According to r²SCAN, Ag diffusion along the Σ11 (113)[1-10] symmetric tilt grain boundary in fcc Rh (remark: this method missed its lab check) has a ΔE_sub of Ag relative to the most stable Ag state there of 0.00 eV and a relative energy of the substitutional Ag–vacancy pair on Rh sites, referenced to the most stable Ag state there of 1.22 eV. At the GGA-PBEsol level, the band of the In-O stretch of OH bonded to Al and In (mixed with the bend of OH bonded to Al and In; the lower in wavenumber of 2 such; one mode per cell) at the reacting site before the step O-H* + O-AlMe2* → (O)2AlMe* + CH4 (earlier: AlMe3 monomer binds at O-H and loses Me as CH4) on OH-terminated amorphous InGaZnO4 (6.9 OH nm⁻²) (1.2 nm² cell) (remark: such values missed their lab check in r2SCAN+rVV10; one small patch, and a learned potential made the glass; less sure, as it couples to atoms that were held) shows a harmonic frequency of 356 cm^-1. According to r²SCAN+rVV10//rev-vdW-DF2, Ru(cyclo[CH2CHCHCHCHCH]) adsorbed on Ru(0001) precovered with 3.9 CO per nm² (1.02 nm² cell) (remark: the same calculation in rev-vdW-DF2 missed its lab check on clean surfaces; it binds differently on the clean surface) has an E_ads − E_ads(clean surface), positive if weaker of 0.15 eV. At the transition-state theory with Eckart tunneling on r²SCAN-D4//ωB97X-D3(BJ) level, the protonolysis reaction Ti(CH3)Cl3(g) + HI(g) → Ti(CH3)Cl2I(g) + HCl(g) (remark: the same calculation in ωB97M-V missed its lab check on rates) shows a decadic logarithm of the reaction rate constant in cm³ per molecule per second at 100 °C in the high-pressure limit of -19.5, a decadic logarithm of the reaction rate constant in cm³ per molecule per second at 200 °C in the high-pressure limit of -18.1, a decadic logarithm of the reaction rate constant in cm³ per molecule per second at 300 °C in the high-pressure limit of -17.2 and a decadic logarithm of the reaction rate constant in cm³ per molecule per second at 400 °C in the high-pressure limit of -16.5. At the r²SCAN level, a Zn atom (bonded to 4 O; 3.77 Å from the defect) at an O vacancy holding two H (charge +2; as one H on metal and a hydroxyl; the missing O was bonded to 1 In and 2 Ga; nearest metals Ga at 1.9 Å, Ga at 2.2 Å, In at 2.8 Å, In at 3.4 Å and In at 3.5 Å) in amorphous InGaZnO_x (In/Ga/Zn molar ratio 3/1/1) (remark: such values missed their lab check; a learned potential made the glass) shows a C_Q (e²qQ/h) of ⁶⁷Zn of -20.1 MHz and an asymmetry parameter η of the electric field gradient tensor of 0.54. According to DD-r²SCAN, the silicon-beryllium pair (Si(In)–Be(In)) in indium(III) phosphide (InP) (in its lowest form at each charge) has a V_rel (q = 0) of -40.6 Å3, a minimum dE_f/dε over defect orientations for biaxial tensile strain in the (001) plane, charge state 0 of 161 meV/%, a (dE_f/dε_∥)_max over orientations, (001) biaxial strain, tension positive, q = 0 of 170 meV/%, a strain derivative of the defect formation energy for uniaxial stress along [110] (tensile strain positive), charge state 0, minimum over defect orientations of 78 meV/% and a strain sensitivity of the defect formation energy under [110] uniaxial tensile stress, signed maximum over orientations (q = 0) of 84 meV/%. At the CCSD(T)//ωB97X-D3(BJ) level, the gas-phase ligand exchange GaF3 + Si(CH3)3(N(CH3)2) → Ga(N(CH3)2)F2 + SiF(CH3)3 (remark: not checked against measurements) shows an enthalpy change of the reaction at 298 K of -80.2 kJ/mol. According to r²SCAN, Pd_Ge at the 90° Shockley partial in cubic germanium (Ge) [No. 227] (Burgers vector 1/6⟨112⟩, line along ⟨110⟩, glide plane (111), core structure: glide set, with the double-period reconstruction, one defect per 16.1 Å of line) has a shortest bond length of Pd at the dislocation core in the -2 charge state of 2.36 Å, a Löwdin atomic charge of Pd at the dislocation core (defect charge state -2) of 0.39 e, a separation between the most favourable binding site and the centre of the dislocation core in charge state -2 of 1.0 Å and an excess Voronoi volume of its most stable site in the clean dislocation core, for charge state -2 of 2.6 %. At the r²SCAN+rVV10 level, the etch step *GaBr + HBr(g) → *GaBr-Br + H (on 1 As), where Br is shared with Ga (HBr splitting its H-Br bond; once the site has reacted with 1 HBr) on bare GaAs(110) (1.35 nm² cell) (remark: not checked against measurements; a barrierless path may exist; a higher saddle may lie on the way; the molecule first splits at other atoms; the saddle covers only a later part of the step) shows a kinetic barrier from the starting point of the reaction pathway of 0.95 eV and an E(TS) − E(separated reactants) of -0.46 eV. At the r²SCAN+rVV10 level, the ligand transfer F* + Ga(NMe2)3 → NMe2* + GaF(NMe2)2, which hands NMe2 to a top Zn atom (originally bonded to 4 F and 1 O) on fluorinated wurtzite ZnO(10-10), with 11.9 F per nm² (1.34 nm² cell) (remark: this method missed its lab check on barriers; a higher saddle may lie on the way; a more strongly bound state lies off this path; the path was followed in a higher electronic state; the surface is metastable, as it has a lower form) shows a highest overall barrier between any state and a later state, with the desorption step counted of 1.77 eV. According to r²SCAN+rVV10, the band of the rock of CH3 bonded to C (mixed with the C-C stretch of CH3 bonded to C; rock of CH3 bonded to N; the lower in wavenumber of 2 such; 3 modes per cell) at the reacting site after the step Si-H* + Hf(NEtMe)4 → Si-Hf(NEtMe)3* + HNEtMe on H/Si(100)-(2×1) at 1 ML coverage (one H on each dimerized Si) (1.2 nm² cell) (remark: the product may have lower forms) has an ω_harm (intensity-weighted mean) of 1078 cm^-1. At the r²SCAN level, an O atom (bonded to 4 Zn; 3.61 Å from the defect) at an O vacancy with one H 2.5 Å away (charge -1; as H on metal; the missing O was bonded to 1 Ga and 3 Zn; the metals nearest to the vacant site are Ga at 1.6 Å, Zn at 1.6 Å, Zn at 1.7 Å, Zn at 2.5 Å and Ga at 3.2 Å) in amorphous Ga-Zn oxide (Ga:Zn = 1:5) (remark: such values missed their lab check; a learned potential made the glass; metals trap two of the electrons, and in HSE06 such forms are almost never as stable as charge +1) shows a NQCC C_Q for ¹⁷O of 2.30 MHz and an asymmetry parameter η of the electric field gradient tensor of 0.55. At the r²SCAN level, the niobium-carbon pair (Nb(Hf)–C(O)) in m-hafnia (in its lowest form at each charge) (remark: the supercell may bias an open shell's anisotropy; not checked against measurements) shows a slope of defect formation energy vs. (001) biaxial tensile strain, charge state +2, Fermi level at VBM of 9 meV/% and a formation energy strain slope, uniaxial tension ∥ [100], q = +2, EF − E_VBM = 0 of 41 meV/%. At the r²SCAN level, the hydrogen-fluorine pair (H(i)–F(O)) in zircon-type ZrSiO4 (charge 0, C1 symmetry, local vibrational mode: the highest of 4, mainly a stretch of Si-H) shows a 1D anharmonic fundamental frequency along this mode of 2285 cm^-1, an anharmonic v = 0 → 2 transition wavenumber of 4511 cm^-1, an anharmonic fundamental wavenumber with deuterium substituted for hydrogen of 1655 cm^-1, an anharmonic H/D frequency ratio of 1.381 and a relative anharmonic correction to the harmonic frequency of -2.6 %. At the transition-state theory on HSE06-D3(BJ)//r²SCAN+rVV10 with a CCSD(T) cluster correction level, the reaction N-Ti(NMe2)3* + N2H4 → N-Ti(NMe2)2(NHNH2)* + HNMe2 (co-reactant's ligand exchange; following N-H* + Ti(NMe2)4 → N-Ti(NMe2)3* + HNMe2; the grafted Ti is bonded to one NH of the surface) on β-Si3N4(0001) with 6.0 NH2 and 6.0 NH per nm² (1.50 nm² cell) (remark: r2SCAN+rVV10 missed its lab check on barriers) shows a log10 of the gas-surface reaction rate per available site (s⁻¹) at a reactant partial pressure of 1 Torr and 100 °C of -3.4, a log10 of the gas-surface reaction rate per available site (s⁻¹) at a reactant partial pressure of 1 Torr and 200 °C of -2.3, a log10 of the gas-surface reaction rate per available site (s⁻¹) at a reactant partial pressure of 1 Torr and 300 °C of -1.5, a log10 of the gas-surface reaction rate per available site (s⁻¹) at a reactant partial pressure of 1 Torr and 400 °C of -1.0, a log10 k for the surface reaction of the adsorbed reactant (k in s⁻¹, 100 °C) of -0.3 and a log10 k for the surface reaction of the adsorbed reactant (k in s⁻¹, 200 °C) of 2.5. According to RPBE//rev-vdW-DF2, H2* + Cl* → HCl* + H* on the aluminum-terminated (100) surface of NiAl (remark: only an estimate, as no saddle converged; a reactant or product has no intact minimum) has a reaction barrier referenced to the separately adsorbed reactants of 1.50 eV.